{"compound": "NaCl-type SSc", "system": "spin-orbit: if heavy", "method": "anisotropic Eliashberg theory in r²SCAN", "Tc (anisotropic Eliashberg, r2SCAN, any SOC correction included) [K]": 9.2}
{"compound": "DyNiGa4", "space_group": "Cmcm", "method": "anisotropic Eliashberg theory in r²SCAN", "Tc (anisotropic Eliashberg, r2SCAN, any SOC correction included) [K]": 0.4}
{"compound": "C2VZr", "space_group": "#166", "method": "anisotropic Eliashberg theory in r²SCAN", "Tc (anisotropic Eliashberg, r2SCAN, any SOC correction included) [K]": 13.0}
{"compound": "Mo3NP2Zr3", "space_group": "#189", "method": "anisotropic Eliashberg theory in r²SCAN", "Tc (anisotropic Eliashberg, r2SCAN, any SOC correction included) [K]": 0.8}
{"compound": "MgOSc2", "space_group": "#166", "method": "anisotropic Eliashberg theory in r²SCAN", "Tc (anisotropic Eliashberg, r2SCAN, any SOC correction included) [K]": 1.0}
{"compound": "NSc2Zn", "space_group": "#63", "method": "anisotropic Eliashberg theory in r²SCAN", "Tc (anisotropic Eliashberg, r2SCAN, any SOC correction included) [K]": 0.2}
{"compound": "C2PdTi3", "space_group": "#194", "method": "anisotropic Eliashberg theory in r²SCAN", "Tc (anisotropic Eliashberg, r2SCAN, any SOC correction included) [K]": 3.1}
{"compound": "ScZr7", "space_group": "#71", "method": "anisotropic Eliashberg theory in r²SCAN", "Tc (anisotropic Eliashberg, r2SCAN, any SOC correction included) [K]": 0.0}
{"compound": "N4Sc5Zr", "space_group": "#12", "method": "anisotropic Eliashberg theory in r²SCAN", "Tc (anisotropic Eliashberg, r2SCAN, any SOC correction included) [K]": 0.0}
{"compound": "AgAl3Ca3Ge2", "space_group": "#189", "method": "anisotropic Eliashberg theory in r²SCAN", "Tc (anisotropic Eliashberg, r2SCAN, any SOC correction included) [K]": 0.0}
{"compound": "CuNi6Zr2", "space_group": "#12", "method": "anisotropic Eliashberg theory in r²SCAN", "Tc (anisotropic Eliashberg, r2SCAN, any SOC correction included) [K]": 0.0}
{"compound": "LaRhGa4", "space_group": "Cmcm", "method": "anisotropic Eliashberg theory in r²SCAN", "Tc (anisotropic Eliashberg, r2SCAN, any SOC correction included) [K]": 0.4}